Simulation summary

Task: estimate the dielectric-dependent range-separated hybrid r²SCAN result for As on S's site in free-standing monolayer 1T-PtS2 (remark: such values missed their lab check).
Answer: transition level above valence band (+1/0) 0.37 eV, transition level below conduction band (+1/0) 2.79 eV, transition level relative to the vacuum level (+1/0) -6.90 eV, transition level above valence band (0/-1) 1.51 eV, transition level below conduction band (0/-1) 1.65 eV and transition level relative to the vacuum level (0/-1) -5.76 eV